Task: estimate the r2SCAN meta-GGA result for LaCoCu intermetallic [P21/c, No. 14].
Answer: EFG Vzz (La) -6.68 ×10²¹ V/m², ηQ(La) 0.81, La NQCC (absolute value) 33.3 MHz, highest La NQR frequency 6.63 MHz, EFG Vzz (Co) 2.44 ×10²¹ V/m² and ηQ(Co) 0.16

Q: What does r2SCAN meta-GGA give for K2TeO3 [P-3, No. 147]?
A: The EFG Vzz (Te) is -39.8 ×10²¹ V/m², the ηQ(Te) is 0.00, the EFG Vzz (O) is 10.4 ×10²¹ V/m², the ηQ(O) is 0.06, the O NQCC (absolute value) is 6.44 MHz and the highest O NQR frequency is 1.93 MHz.

Q: What does r2SCAN meta-GGA give for monoclinic SiP2O7?
A: The EFG Vzz (Si) is -0.80 ×10²¹ V/m² and the ηQ(Si) is 0.14.

Q: What does r2SCAN+U give for BaMnF5 (barium manganese fluoride) [P212121, No. 19]?
A: The EFG Vzz (Ba) is 2.60 ×10²¹ V/m², the ηQ(Ba) is 0.77, the Ba NQCC (absolute value) is 14.9 MHz, the highest Ba NQR frequency is 8.13 MHz, the EFG Vzz (Mn) is -5.61 ×10²¹ V/m² and the ηQ(Mn) is 0.29.